DFT results

Compound & Space group & System & Functional & Mean atomic volume [Å³ per atom] \\
\hline
cubic NbRhCu4 & F-43m, #216 & - & SevenNet-l3i5 (machine-learned potential) & 12.9 \\
rhombohedral Eu3SnZnTe5 & R3m, #160 & -1.5% biaxial strain in the (0001) plane & r2SCAN & 31.9 \\